Computed values

r²SCAN predicts that orthorhombic Mg2MnGaN4 in Pmn2_1 has a magnitude of e²qQ/h at the Mn site of 26.9 MHz, a highest Mn NQR frequency of 8.07 MHz, a zz component of the Ga electric-field-gradient tensor in its principal axis system of 2.12 ×10²¹ V/m², a quadrupole asymmetry parameter for gallium of 0.40, a magnitude of e²qQ/h at the Ga site of 8.76 MHz and a highest Ga NQR frequency of 4.49 MHz.
r²SCAN+rVV10 predicts that rhombohedral La8PtSe4S3 in R-3m has an average volume per atom of 27.1 Å³/atom.
r²SCAN gives hexagonal BaOsH9 in P6_3/mmc a wavelength of the dip in R(λ) of 410 nm and a reflectance at the dip of 5 %.
r²SCAN predicts that rhombohedral ZrNb2Mn9 in R-3m has a ρ × λ (worst axis) of 53.1 ×10⁻¹⁶ Ω m².
r²SCAN+rVV10 predicts that TaPdTe2 in P21/c has a 4d-projected electron count per Pd site in the occupied bands of 9.2, a mean energy of the filled palladium 4d states measured from the Fermi level of -3.94 eV, a 5d-projected electron count per Ta site in the occupied bands of 4.0, a mean energy of the filled tantalum 5d states measured from the Fermi level of -2.75 eV, a 5s-projected electron count per Te site in the occupied bands of 1.8 and a mean energy of the filled tellurium 5s states measured from the Fermi level of -11.77 eV.
r²SCAN shifted to the HSE06 gap predicts that CdO in P63/mmc has a calculated absorption threshold measured from the band-gap energy of 0.30 eV, an optical absorption edge at 10 μm⁻¹ (direct transitions only) of 2.49 eV, a direct absorption coefficient at 589 nm of 7.5 per μm and a photovoltaic efficiency limit of a 0.5 μm film from direct optical transitions of 24.0 %.
HSE predicts that Yb2MgOsO6 in R-3 has a calculated energy band gap of 0.87 eV.
r²SCAN predicts that YHf2Cu4Si4 in Immm has a 4d-projected electron count per Y site in the occupied bands of 2.5, a mean energy of the filled yttrium 4d states measured from the Fermi level of -3.01 eV, a 5d-projected electron count per Hf site in the occupied bands of 3.2, a mean energy of the filled hafnium 5d states measured from the Fermi level of -3.29 eV, a 3d-projected electron count per Cu site in the occupied bands of 9.7 and a mean energy of the filled copper 3d states measured from the Fermi level of -4.25 eV.